Calculated properties

crystal & symmetry & system & functional & remark & result \\
\hline
LiMn$_{4}$AsSe$_{3}$ & Cm & - & r²SCAN & - & volume 23.9 Å³/atom \\
LiCoGe$_{2}$ & Cmcm & - & r²SCAN & - & theoretical density 6.16 g/cm3; energy relative to competing phases 68 meV/atom; cohesive energy of the solid 3.65 eV atom⁻¹; density of states at the Fermi level 0.43 per eV per atom \\
NaOsO$_{3}$ & Pnma & transition: Néel & r2SCAN linear response, mean field & - & T_N^MFA (linear response) 875 K \\
CoTi2O5 & Cmcm & - & GGA-PBE & - & theoretical density 4.20 g/cm3; energy relative to competing phases 57 meV/atom; cohesive energy of the solid 6.36 eV atom⁻¹ \\
Zr$_{2}$Fe$_{3}$Co & R$\bar{3}$m & - & GGA-PBE & - & volume 14.1 Å³/atom \\
BaLaDyMgS$_{5}$ & Cmc2$_{1}$ & - & GGA-PBE & - & formation energy -2.00 eV atom⁻¹ \\
Mg$_{3}$Cd$_{3}$Bi$_{4}$ & P3m1 & - & r²SCAN & - & volume 28.4 Å³/atom \\
NaCrTi2O6 & Cm & - & r2SCAN+U & - & formation energy -2.84 eV atom⁻¹ \\
Mg$_{2}$BN$_{2}$H & C2/m & - & r²SCAN & - & theoretical density 1.50 g/cm3; cohesive energy of the solid 4.43 eV atom⁻¹ \\
KNaO & P4/nmm & - & r²SCAN & - & formation energy -1.28 eV atom⁻¹ \\
TaV$_{2}$B$_{4}$ & Immm & - & GGA-PBE & - & volume 9.2 Å³/atom \\
NaAlCrF$_{6}$ & C2/c & - & r2SCAN+U & the magnetic order is undecided & highest magnetic moment on any atom 3.16 μB; saturation magnetization 0.42 T; energy advantage of parallel spin alignment over the best alternative arrangement 0.0 meV per magnetic atom \\
anti-K2NiF4-type Ca$_{4}$As$_{2}$O & - & - & GGA-PBE & - & formation energy -1.72 eV atom⁻¹ \\
Li$_{13}$Sb$_{3}$Te$_{2}$ & C2/m & - & r2SCAN+rVV10 & - & calculated electronic band gap 1.51 eV \\
Fe$_{2}$CrBr$_{6}$ & Pnnm & - & r2SCAN+U+rVV10 & - & calculated smallest valence-to-conduction band separation at the same k-point 1.18 eV \\
MnNbSbO$_{6}$ & P$\bar{4}$2$_{1}$m & - & r2SCAN+U & - & calculated electronic band gap 1.17 eV \\